First-principles data

[DFT (PBEsol)] Pb2Mg3SnS6 [P3m1]: lowest optical phonon at the zone centre (negative if imaginary) = 41.25 cm⁻¹
[MACE-MPA-0 (machine-learned potential)] tetragonal Y4AgZn [#123]: lowest optical phonon at the zone centre (negative if imaginary) = 55.94 cm⁻¹
[MACE-MPA-0+D3(BJ) (machine-learned potential)] triclinic C18H12Br4 [#2], pressure: 8 GPa (remark: doubtful: it relaxed to a cell whose proportions differ from the given one's by over 8%): lowest optical phonon at the zone centre (negative if imaginary) = 45.17 cm⁻¹
[DFT (PBEsol)] trigonal InAl6BN8 [#156]: lowest optical phonon at the zone centre (negative if imaginary) = 62.75 cm⁻¹, mean electronic relative permittivity = 5.137, long-wavelength refractive index (mean over directions) = 2.267
[PET-OMat-S (machine-learned potential)] orthorhombic BaPtNiAl5 [#44]: lowest optical phonon at the zone centre (negative if imaginary) = 50.94 cm⁻¹
[DFT (PBEsol)] tetragonal VIr2Zn [#123]: lowest optical phonon at the zone centre (negative if imaginary) = 88.16 cm⁻¹
[MACE-MPA-0 (machine-learned potential)] NaAg2ScCl6 [R3]: lowest optical phonon at the zone centre (negative if imaginary) = 19.38 cm⁻¹
[HISS] tetragonal Ca3Ag2In [#123]: lowest optical phonon at the zone centre (negative if imaginary) = 57.68 cm⁻¹
[MACE-MPA-0 (machine-learned potential)] monoclinic GaAl3N3Sb [#8] (remark: doubtful: it relaxed to a cell whose proportions differ from the given one's by over 8%): lowest optical phonon at the zone centre (negative if imaginary) = 49.37 cm⁻¹
[DFT-LDA] hexagonal FeNi7 [#187]: lowest optical phonon at the zone centre (negative if imaginary) = 137.9 cm⁻¹
[HSE06 hybrid DFT] tetragonal ZrMg2Ga [#139]: lowest optical phonon at the zone centre (negative if imaginary) = 110.8 cm⁻¹
[PET-OMat-S (machine-learned potential)] orthorhombic CoCd2 [#70]: lowest optical phonon at the zone centre (negative if imaginary) = 41.42 cm⁻¹
[PET-OMat-S (machine-learned potential)] cubic Mn6NiAl [#200]: lowest optical phonon at the zone centre (negative if imaginary) = 145.1 cm⁻¹
[PET-OMat-S (machine-learned potential)] tetragonal Ni5AlAs [#123]: lowest optical phonon at the zone centre (negative if imaginary) = 151.9 cm⁻¹
[MACE-MPA-0 (machine-learned potential)] 4H-Ge [#194], applied [0001]–[11-20] shear of +1.5%: lowest optical phonon at the zone centre (negative if imaginary) = 57.89 cm⁻¹
[HSE06 hybrid DFT] tetragonal Zn4NiCuGa2 [#123]: lowest optical phonon at the zone centre (negative if imaginary) = -77.14 cm⁻¹
[HSE06 hybrid DFT] tetragonal Ca2Ir4InSi3 [#115]: lowest optical phonon at the zone centre (negative if imaginary) = 58.43 cm⁻¹
[PET-MAD-S 1.6 (machine-learned potential)] rhombohedral ordered Mg0.8Cd0.2S0.6Se0.4 [#160]: lowest optical phonon at the zone centre (negative if imaginary) = 60.31 cm⁻¹
[r2SCAN meta-GGA] Co5B2 [C2/c] (remark: doubtful: the result may have an error that comes from the set-up or the analysis): lowest optical phonon at the zone centre (negative if imaginary) = -338.1 cm⁻¹
[PET-MAD-S 1.6 (machine-learned potential)] Ti2ZnN [R-3m]: lowest optical phonon at the zone centre (negative if imaginary) = 122.8 cm⁻¹
[PET-MAD-S 1.6 (machine-learned potential)] orthorhombic BeHg2SSe2 [#36]: lowest optical phonon at the zone centre (negative if imaginary) = 28.08 cm⁻¹
[DFT (PBEsol)] monoclinic FrAg2CuS2 [#12]: lowest optical phonon at the zone centre (negative if imaginary) = 42.11 cm⁻¹, mean electronic relative permittivity = 5.002, long-wavelength refractive index (mean over directions) = 2.236
[MACE-MPA-0 (machine-learned potential)] orthorhombic ordered In2SSe0.5Te1.5 [#44]: lowest optical phonon at the zone centre (negative if imaginary) = -72.19 cm⁻¹
[PET-OMAD-S (machine-learned potential)] La2Ag3AlSn4 [P-4m2]: lowest optical phonon at the zone centre (negative if imaginary) = -45.74 cm⁻¹
[HSE06 hybrid DFT] orthorhombic RbCN [#59]: lowest optical phonon at the zone centre (negative if imaginary) = 40.48 cm⁻¹
[MACE-MPA-0 (machine-learned potential)] Mg2Y2O5 [P63/mmc]: lowest optical phonon at the zone centre (negative if imaginary) = 47.33 cm⁻¹
[PET-OMat-S+D3(BJ) (machine-learned potential)] Ca4P2HBr [R-3m]: lowest optical phonon at the zone centre (negative if imaginary) = 72.67 cm⁻¹
[r2SCAN meta-GGA] AuCuBrI [P3m1]: lowest optical phonon at the zone centre (negative if imaginary) = -33.57 cm⁻¹
[DFT (PBEsol)] trigonal CaYLi2Ga2 [#164]: lowest optical phonon at the zone centre (negative if imaginary) = 99.24 cm⁻¹
[DFT-LDA] monoclinic Si [#12], (010) plane strained biaxially by +2.4%: lowest optical phonon at the zone centre (negative if imaginary) = 90.45 cm⁻¹
[MACE-MPA-0+D3(BJ) (machine-learned potential)] Ba2Ca2PBiS [I4mm]: lowest optical phonon at the zone centre (negative if imaginary) = 12.18 cm⁻¹
[MACE-MPA-0 (machine-learned potential)] tetragonal Ba3Lu2S6 [#139]: lowest optical phonon at the zone centre (negative if imaginary) = -39.51 cm⁻¹